Simulation summary

Compound  Symmetry  Functional  Result
FeCa2GeO6  P21/c, #14  HSE06  computed minimum vertical gap between the valence and conduction bands 1.53 eV
Be4P2S  I-4m2, #119  HSE06  computed minimum vertical gap between the valence and conduction bands 2.23 eV
MoLi2Te3  Pc, #7  r²SCAN  computed minimum vertical gap between the valence and conduction bands 0.61 eV
ReLiO4  P63mc, #186  HSE06  computed minimum vertical gap between the valence and conduction bands 5.98 eV
HfIn2O5  P-1, #2  r²SCAN  computed minimum vertical gap between the valence and conduction bands 2.58 eV
InAuZn2O4  P63/mmc, #194  HSE06  computed minimum vertical gap between the valence and conduction bands 2.35 eV; computed band-gap energy (incl. SOC) 1.14 eV
SnRaF6  F-43m, #216  HSE06  computed minimum vertical gap between the valence and conduction bands 7.97 eV
BaIrO5  P-1  HSE06  computed minimum vertical gap between the valence and conduction bands 1.49 eV